dehydrated a-SiO2 (strained, exposed Si sites, 1.4 free OH nm⁻²), C atom (bonded to 2 H and 2 C; C-C 1.52 to 1.53 Å; one of 2 alike) of intact adsorbed HexSH, adsorbed at a surface density of 0.69 × 10¹⁴ per cm² by PBEsol ΔSCF on r2SCAN+rVV10 geometries (remark: its lab check passed, but had no case like this; one small patch, and a learned potential made the glass; the surface is metastable, as it has a lower form) → core-level C 1s binding energy (from the vacuum level of the adsorbate-free surface, calibrated to one measured line) 290.24 eV